## BaSr3O4 in Pm-3m, point defect S(O) (next to 6 Sr), 1 out of 16
GGA-PBEsol results
energy of substitution: 1.82 eV

## CdI3 in C2, point defect Cl(I) (site 2 of 4), 1 out of 36
GGA-PBEsol results
energy of substitution: 0.24 eV

## rhombohedral Al4C3, point defect Sb(Al) (site 1 of 2), 1 out of 28
DFT-LDA results
remark: doubtful: it includes the strain energy of another functional's geometry
energy of substitution: 5.19 eV

## HfV2MoO6 in R3, point defect Ta(V) (site 1 of 2), 1 out of 8
MS2 results
remark: doubtful: it includes the strain energy of another functional's geometry
energy of substitution: -3.80 eV

## delta-LiAlO2, point defect Cd(Al), 1 out of 10
BEEF-vdW results
energy of substitution: 7.81 eV

## Ca6MgGa in C2/m, point defect Li(Ga), 1 out of 4
r2SCAN meta-GGA results
remark: doubtful
energy of substitution: 1.03 eV

## NiP2 in Pnnm, point defect Pt(Ni), 1 out of 8
HSE06 hybrid DFT results
energy of substitution: -0.83 eV

## SrYBS4 in P21/m, Zn substituting for B, 1 in 4
r2SCAN+rVV10 results
energy of substitution: 0.70 eV

## Bi2Te3-type In2Te3, point defect Al(In), 1 out of 14
PET-OMat-S (machine-learned potential) results
remark: doubtful: it includes the strain energy of another functional's geometry
energy of substitution: -0.20 eV

## AuCu2Sn3 in P-3m1, In substituting for Sn (site 2 of 3), 1 in 18
PET-OMat-S (machine-learned potential) results
energy of substitution: -0.09 eV

## Ti4AuC2As in P-6m2, point defect Ag(Au), 1 out of 4
HSE06 hybrid DFT results
remark: doubtful: it includes the strain energy of another functional's geometry
energy of substitution: 0.73 eV

## Pd2AgCu5 in I4/mmm, Au substituting for Cu (next to 2 Ag, 6 Cu and 4 Pd), 1 in 20
PET-MAD-S 1.6 (machine-learned potential) results
energy of substitution: 0.03 eV